1. Tl3Ni4InO14 [R-3m, #166], temperature: 900, bands: hse06, carriers: electrons, doping: 19: AMSET without the carriers' screening of phonons (r2SCAN's bands fitted to HSE06's, with spin-orbit coupling) n-type Seebeck coefficient S (10¹⁹ cm⁻³, 900 K, AMSET) -713 μV/K, AMSET power factor at 900 K and optimal electron doping 11.8 μW/(cm K²), AMSET-calculated best-axis power factor (PF) at 900 K, maximized over electron concentration 15.1 μW/(cm K²), thermoelectric power factor (PF) anisotropy ratio, best/worst axis, with electron doping optimised for the best axis (AMSET, T = 900 K) 1.5, zT_max (n-type, 900 K, assumed κ_lat) 0.90
2. GdFeO3-type BaZrS3: r2SCAN+rVV10 cell volume per atom 24.9 Å^3/atom